Computed values

When the intermediate in the aqueous cleavage of the Si-C bond of Si(OH)3-C2H5 (a cluster model of a low-k film, as made or after a plasma) by OH⁻ (3 further explicit waters, etchant at 1 mol/L, associative path; at this point: adduct) is calculated with B3LYP-D4/C-PCM, the Si–C(leaving group) distance is 1.892 Å. We ran r²SCAN on SiO₂ (P3₁21) (α-quartz phase, sheared on the (011̄1) plane in the [1̄21̄3̄] direction, remaining stresses relaxed to zero) (remark: the indices depend on the axes' setting, which may be turned 180° about c from the usual one) and found that its strain along the plane normal under 1.4% shear is 0.0 %, its strain along the plane normal under 3.5% shear is 0.0 %, its strain along the plane normal under 7% shear is 0.1 %, its strain along the plane normal under 10.5% shear is -0.1 %, its strain along the plane normal under 14% shear is -0.4 % and its strain along the plane normal under 17.5% shear is -1.0 %. We ran rev-vdW-DF2 on Si(OEt)4 adsorbed on bare Ru(0001) (adsorbed as the whole molecule, 0.99 per square nanometre) (remark: the same calculation in r2SCAN+rVV10 missed its lab check) and found that its energy of adsorption, negative when adsorption is favorable is -1.61 eV. When the reaction GaCl3(g) → GaCl2* + Cl* (dissociative adsorption; GaCl2 goes to the Si rest atom and Cl to the Si adatom) at an adatom and the nearest rest atom (bare Si and bare Si) on clean Si(111)-2×2 with adatoms (1.54 nm² cell) is calculated with r²SCAN+rVV10, the change in zero-point energy on adsorption, before reaction is 0.02 eV and the ZPE(product) − ZPE(separated reactants) is 0.05 eV. We ran r²SCAN with half a core hole on an O atom (neighbours In at 2.09 Å (which has 6 O), In at 2.10 Å (6 O), In at 2.13 Å (5 O)) in amorphous indium gallium oxide with an atomic In:Ga ratio of 1:1 (quenched structure 3, no defects, broadening of 1 eV, energy axis shifted so the ZnO peak matches experiment) (remark: not checked against measurements; a learned potential made the glass) and found that its O K-edge XANES peak height (absolute cross section, peak 1 of 2) is 1.27 Mb and its O K-edge XAS peak cross-section (peak 2 of 2) is 1.00 Mb. We ran rev-vdW-DF2//r²SCAN+rVV10 on atomic H on bare a-InGaZnO₄ (adsorbate density 0.86 nm^-2) (remark: not checked against measurements; a self-trapped state could be lower; the gap nearly closes, so it's sensitive to the cell and method; one small patch, and a learned potential made the glass) and found that its energy of adsorption, negative when adsorption is favorable is -3.16 eV and its adsorption energy relative to ½ H₂ is -0.74 eV. When electron-attachment-induced NO loss from gas-phase Co(CO)(NO)(N₂) giving Co(CO)(N₂)⁻ is calculated with ωB97M-V//ωB97X-D3(BJ) (remark: not checked against measurements; spin-contaminated), the minimum energy thermochemically required for the reaction at 0 K is 0.98 eV. When an O atom (bonded to 2 Ga and 1 Zn; to 3 Ga and 1 Zn without the defect; 3.15 Å from the defect) at an O vacancy (charge 0; the missing O was bonded to 2 In, 1 Ga and 1 Zn; nearest metals In at 1.8 Å, In at 1.9 Å, Ga at 2.2 Å, Zn at 2.5 Å and Ga at 3.6 Å) in amorphous In-Ga-Zn oxide (In:Ga:Zn = 1:3:2) is calculated with LAK on r²SCAN geometries (remark: such values missed their lab check; a learned potential made the glass), the nuclear quadrupole coupling constant C_Q of ¹⁷O is -3.97 MHz. We ran scalar-relativistic r²SCAN on a two-atom system of uncharged Cr and Tl in free space (most stable electronic state found) and found that its energy of the second-lowest electron configuration found relative to the lowest at r = 2 Å is 0.16 eV, its energy of the second-lowest electron configuration found relative to the lowest at r = 2.2 Å is 0.03 eV, its energy of the second-lowest electron configuration found relative to the lowest at r = 2.4 Å is 0.10 eV and its energy of the second-lowest electron configuration found relative to the lowest at r = 2.6 Å is 0.23 eV. We ran LAK ΔSCF on r²SCAN geometries on a Zn atom (neighbours O at 1.85, 1.94 and 2.09 Å; H at 1.83 Å; nearest metal Zn at 2.69 Å; 1.83 Å from the defect) at an O vacancy holding two H (charge +2; as one H on metal and a hydroxyl; the missing O was bonded to 1 Ga and 3 Zn; nearest metals Ga at 1.9 Å, Zn at 1.9 Å, Zn at 2.1 Å, Zn at 2.8 Å and Zn at 3.3 Å) in amorphous gallium zinc oxide with an atomic Ga:Zn ratio of 1:2 (remark: not checked against measurements; a learned potential made the glass; without the cell's charged background, about 0.2 eV higher per unit of positive charge) and found that its Zn 2p chemical shift in binding energy, referenced to the average of all Zn sites in the defect-free film is 0.51 eV. We ran LDA on r²SCAN+rVV10 geometries on a free-standing (100) slab of monoclinic (P21/c) HfO₂ with 6 cation layers (after adsorption of 2 HF per 27 Å² on each of the two surfaces) (remark: not checked against measurements) and found that its specific surface energy (mean of both faces, relative to the crystal and free HF at 0 K) is -0.94 J/m2, its E_rel w.r.t. monoclinic P21/c bulk and HF(g) at 0 K is -266.8 meV per cation and its mean HF uptake energy per molecule, relative to the adsorbate-free film (negative if downhill) is -2.528 eV. We ran HSE06 on r²SCAN geometries on a Zn atom (bonded to 4 O; to 5 O without the defect; 2.25 Å from the defect) at an O vacancy (charge +2; the missing O was bonded to 2 In and 2 Zn; nearest metals In at 2.2 Å, Zn at 2.3 Å, Zn at 2.4 Å, In at 2.6 Å and Zn at 3.4 Å) in amorphous In-Zn oxide (In:Zn = 1:2) (remark: such values missed their lab check; a learned potential made the glass; includes a lasting rearrangement of the glass) and found that its ⁶⁷Zn quadrupole coupling C_Q (eQV_zz/h) is 35.8 MHz.